Task: estimate the PET-OMat-S (machine-learned potential) result for AgCrS₂ (space group R3m) (-4.5% biaxial strain in the (0001) plane).
Answer: ΔE vs. the undeformed cell 27.57 meV/atom and average in-plane stress (tensile positive) -5.599 GPa

Q: What does PET-OMat-S (machine-learned potential) give for h-MgO (space group P63/mmc) (-1.6% biaxial strain in the (11-20) plane)?
A: The ΔE vs. the undeformed cell is 3.300 meV/atom and the average in-plane stress (tensile positive) is -2.900 GPa.

Task: estimate the PBE result for W₆Cr₇ (space group R3̄m) (+1.5% biaxial strain in the (0001) plane, other dimensions held).
Answer: ΔE vs. the undeformed cell 12.26 meV/atom and average in-plane stress (tensile positive) 9.226 GPa

Q: What does PET-OMat-S (machine-learned potential) give for RuCoNi₂Al₄ (space group R3̄m) (-1.6% biaxial strain in the (0001) plane)?
A: The ΔE vs. the undeformed cell is 7.416 meV/atom and the average in-plane stress (tensile positive) is -6.145 GPa.

Task: estimate the PET-MAD-S 1.6 (machine-learned potential) result for Pb₄C₃Ge (space group Amm2) (-3% biaxial strain in the (010) plane).
Answer: ΔE vs. the undeformed cell 15.60 meV/atom and average in-plane stress (tensile positive) -3.850 GPa

Q: What does PBE+D3(BJ) give for CdAuP3 (space group C2/m) (-3% biaxial strain in the (010) plane, other dimensions held) (remark: doubtful: it includes the strain energy of another functional's geometry)?
A: The ΔE vs. the undeformed cell is 19.99 meV/atom.

Q: What does revTPSS give for ordered CdS₀.₅Se₀.₅ (space group P3m1) (+3% uniaxial strain along [0001], other dimensions held)?
A: The ΔE vs. the undeformed cell is 5.407 meV/atom and the uniaxial stress (tension positive) is 2.302 GPa.

Q: What does SevenNet-0 (machine-learned potential) give for ordered Hf₀.₅Zr₀.₅N (space group P4/nmm) (+1% biaxial strain in the (001) plane)?
A: The ΔE vs. the undeformed cell is 3.335 meV/atom and the average in-plane stress (tensile positive) is 4.394 GPa.